First-principles data

## Ca3CrN4 (space group No. 62)
r2SCAN with spin–orbit coupling results
intrinsic carrier concentration ni at T = 900 K: 5.8e+15 cm^-3

## AgP3Se6 (space group No. 5), valence-band holes
r2SCAN with spin–orbit coupling results
remark: The undoped crystal's own electrons and holes change the coefficient by 10 μV/K or more up to 10¹⁸ per cm³ at 900 K, and the second set's often at heavier doping and lower temperature too. Those values hang on the gap, and on giving electrons and holes the same relaxation time. r2SCAN usually makes a gap too narrow. HSE06 gives these bands a gap of 1.38 eV
maximum PF/τ at 300 K with a Seebeck coefficient of at least 100 μV/K in magnitude: 4.4 ×10¹⁰ W/(m K² s)

## Bi6TeO12 (space group No. 148)
r²SCAN results
static dielectric constant ε0: 25.9

## Ca6SnO8 (space group No. 225)
r²SCAN results
Fröhlich α (electrons): 1.89
Eb (electron polaron): 135 meV
conduction-band polaron mass: 0.60 m_e
αh: 4.16
E_bind of the hole polaron: 308 meV
polaron effective mass mp* (holes): 7.0 m_e

## VO2 (space group I4/m), at 300 K
r2SCAN+U results
100 × F_cubic/F_harmonic at classical thermal displacements: 15
% of heat-carrying phonon scattering from 4ph processes: 6
coherence contribution to lattice thermal conductivity in percent: 3

## MgCdO2 (space group No. 59)
r²SCAN results
Fröhlich α (electrons): 1.41
Eb (electron polaron): 88 meV
conduction-band polaron mass: 0.34 m_e
αh: 3.80
E_bind of the hole polaron: 247 meV
effective LO phonon energy ħω_LO: 61 meV

## Ba2Ru3O10 (space group C2/m)
r²SCAN results
energy above the convex hull: 61 meV/atom
cohesion energy: 5.09 eV per atom
crystal density: 5.74 g/cm^3

## CuCr5Se8 (space group No. 216)
r²SCAN results
maximum phonon frequency: 274 cm^-1
mean vibrational frequency: 170 cm^-1
Debye temperature θD from the average phonon frequency: 326 K
largest phonon DOS gap: 12 cm^-1
zero-point energy: 31.6 meV/atom
specific heat at constant volume at 298 K: 0.343 kJ/(kg K)

## MgHgSe2 (space group No. 160), at 300 K
r2SCAN+rVV10 results
κL along a: 1.9 W/(m·K)
b-axis lattice thermal conductivity: 1.9 W/(m·K)
c-axis lattice thermal conductivity: 0.88 W/(m·K)

## Rb2NaHoF6 (space group No. 87)
r²SCAN results
band center of the strongest IR absorption: 407 cm^-1
integrated intensity of the strongest infrared absorption band: 575 km/mol
total integrated IR intensity: 1759 km/mol
highest polar longitudinal optical phonon frequency: 468 cm^-1

## o-terbium manganite, at 600 K
r2SCAN+U results
heat-carrier mean free path (median): 15 nm
median vg (heat carriers): 2.8 km s⁻¹
median τ of heat-carrying phonons: 4.2 ps

## strontium metatantalate (space group No. 62)
r²SCAN results
average phonon frequency of the Sr atoms: 139 cm^-1
average phonon frequency of the Ta atoms: 180 cm^-1
average phonon frequency of the O atoms: 449 cm^-1

## gallium fluoride (space group No. 167), n-type carriers
HSE06 with spin–orbit coupling results
thermopower S with 1e+18 carriers/cm³ at 900 K: -547 uV/K
thermopower S with 1e+19 carriers/cm³ at 900 K: -350 uV/K
thermopower S with 1e+20 carriers/cm³ at 900 K: -166 uV/K

## Si(CN2)2 (space group Pn-3m), electrons
r2SCAN with spin–orbit coupling results
maximum S²σ/τ at 300 K: 29 ×10¹⁰ W/(m K² s)
maximum S²σ/τ at 600 K: 46 ×10¹⁰ W/(m K² s)
maximum S²σ/τ at 900 K: 58 ×10¹⁰ W/(m K² s)

## gallium(II) sulfide (space group No. 12), at 600 K
r2SCAN+rVV10 results
100 × F_cubic/F_harmonic at classical thermal displacements: 24
% of heat-carrying phonon scattering from 4ph processes: 17
coherence contribution to lattice thermal conductivity in percent: 3

## CaMnP4O12 (space group No. 15)
r2SCAN+U and HSE06 results
clamped-ion dielectric permittivity ε(∞): 2.44
lattice contribution to the permittivity ε_latt: 3.15
refractive index (RI): 1.56
birefringence: 0.024
R (below Eg): 0.048
electronic part of the polarisability (αel): 18.7 Å³ per formula unit

## BaMg(SO4)2 (space group No. 148)
r²SCAN results
√⟨u_c²⟩ of Ba at 298 K: 0.112 Å
rms displacement of Ba perpendicular to c at 298 K: 0.090 Å
√⟨u_c²⟩ of Mg at 298 K: 0.090 Å
rms displacement of Mg perpendicular to c at 298 K: 0.083 Å
√⟨u_c²⟩ of S at 298 K: 0.084 Å
rms displacement of S perpendicular to c at 298 K: 0.073 Å

## Cu2HgGeSe3S (space group No. 8)
r²SCAN results
phonon free energy Fph(50 K): 27 meV/atom
phonon free energy Fph(100 K): 21 meV/atom
phonon free energy Fph(200 K): -3 meV/atom
phonon free energy Fph(298 K): -38 meV/atom
phonon free energy Fph(600 K): -189 meV/atom
phonon free energy Fph(1000 K): -448 meV/atom

## BaAu2GeSeS3 (space group No. 1)
r2SCAN with spin–orbit coupling results
remark: The undoped crystal's own electrons and holes change the coefficient by 10 μV/K or more up to 10¹⁸ per cm³ at 900 K, and the second set's often at heavier doping and lower temperature too. Those values hang on the gap, and on giving electrons and holes the same relaxation time. r2SCAN usually makes a gap too narrow. HSE06 gives these bands a gap of 1.44 eV
undoped conductivity σ divided by scattering time τ at 600 K: 0.00027 ×10¹⁸ per Ω m s
undoped conductivity σ divided by scattering time τ at 900 K: 0.012 ×10¹⁸ per Ω m s

## bismuth titanate (space group No. 9), at 300 K
r²SCAN results
lattice thermal conductivity (kL): 1.2 W/(m·K)
lattice thermal conductivity κl in the absence of isotopic disorder: 1.2 W/(m·K)
κL at 100 nm grain size: 1.2 W/(m·K)
phonon thermal diffusivity: 0.48 mm²/s
CV per unit volume: 2.58 MJ/(m³ K)
anharmonic phonon line width in % of frequency (heat-capacity-weighted average): 7.7

## BaAu2O4 (space group No. 88)
r²SCAN results
highest polar longitudinal optical phonon frequency: 669 cm^-1

## BaCaMgSbP (space group Cmc21)
r2SCAN+rVV10 and r2SCAN results
stiffness matrix element C11: 90.4 GPa
stiffness matrix element C12: 33.9 GPa
stiffness matrix element C13: 28.4 GPa
stiffness matrix element C22: 61.1 GPa
stiffness matrix element C23: 26.5 GPa
stiffness matrix element C33: 55.1 GPa

## titanium arsenide (space group No. 194)
r²SCAN results
root-mean-square displacement of Ti along one axis at 298 K: 0.074 Å
root-mean-square displacement of As along one axis at 298 K: 0.067 Å

## CuScW2O8 (space group No. 2), n-type carriers
HSE06 with spin–orbit coupling results
thermopower S with 1e+18 carriers/cm³ at 600 K: -738 uV/K
thermopower S with 1e+19 carriers/cm³ at 600 K: -540 uV/K
thermopower S with 1e+20 carriers/cm³ at 600 K: -343 uV/K
thermopower S with 1e+21 carriers/cm³ at 600 K: -158 uV/K